Formula & Symmetry & Case & Method & Remark & Result \\
\hline
SrPbSn2O6 & No. 44 & neutral O vacancy (VO) (site 2 of 3), 30-atom simulation cell, with respect to the elemental phases & DFT-LDA & doubtful: it includes the strain energy of another functional's geometry & E_form 4.30 eV \\
Ta2PdS6 & No. 12 & Cl atom occupying a S lattice site (ClS) (site 2 of 3), site fraction 1/18 & HSE06+D3(BJ) & - & substitution energy 0.26 eV \\
LaFAt2 & No. 160 & two-dimensional crystal, 4-layer-thick film & rVV10 & doubtful: the result may have an error that comes from the set-up or the analysis & ionization potential (IP) 5.75 eV \\
SrCoRuGe2 & I-4m2 & neutral Ge vacancy, 25-atom cell, from the pure elements & HSE & doubtful: it includes the strain energy of another functional's geometry & E_form 3.50 eV \\